First-principles data

Crystal & Case & Functional & Remark & Infrared intensity (per cell, field normal to the surface) [km/mol] \\
\hline
α-cristobalite SiO2(101) with 4.9 single silanols per nm² & band of the O-H stretch of hydrogen-bonded OH bonded to Si (the lower in wavenumber of 2 such; one mode per cell) at the reacting site after the step Ru(chd)(CO)3 → Ru(chd)(CO)2* + CO (chd = 1,3-cyclohexadiene), 1.6 nm² cell & GGA-PBEsol & not checked against measurements; the product may have lower forms & 240 \\
Si(111) with each topmost Si atom capped by a single OH group & band of the Si-O stretch of OH bonded to Si (mixed with the bend of OH bonded to Si; motion of the slab's own bonds; 5 modes per cell) at the reacting site after the step O-H* + HfCl4 → O-HfCl3* + HCl, 1.2 nm² per periodic cell & rev-vdW-DF2 & not checked against measurements; an idealized termination; the product may have lower forms & 110 \\
NH₂/NH-terminated β-Si₃N₄(0001) (6.0 NH₂ nm⁻², 6.0 NH nm⁻²) & band of the antisymmetric Si-N stretch of N bonded to Hf and two Si (one mode per cell) at the reacting site after the step N-H* + N-Hf(NH2)3* → (N)2Hf(NH2)2* + NH3 (earlier: HfCl4 binds at N-H and loses Cl as HCl, then NH3 replaces the grafted group's Cl with NH2, releasing HCl (three times)), 1.5 nm² per periodic cell & GGA-PBEsol & not checked against measurements; the product may have lower forms & 28 \\
Ru(0001) + 1/4 ML O (hcp hollows, 2×2) & band of the antisymmetric Ru-O stretch of O bonded to C and three Ru (one mode per cell) at the reacting site after the step MeOH → OMe* + H* (MeOH dissociates at a bond to H), 1.0 nm² per periodic cell & GGA-PBEsol & not checked against measurements; the product may have lower forms & 0.3 \\
amorphous InGaZnO₄ surface carrying 6.9 × 10¹⁴ OH/cm² & band of the bend of OH bonded to Ga and In (the higher in wavenumber of 2 such; one mode per cell) at the reacting site before the step O-H* + O-SiMe2(NMe2)* → (O)2SiMe2* + HNMe2 (earlier: SiMe2(NMe2)2 binds at O-H and loses NMe2 as HNMe2), 1.2 nm² per periodic cell & rev-vdW-DF2 & not checked against measurements; one small patch, and a learned potential made the glass & 1.6 \\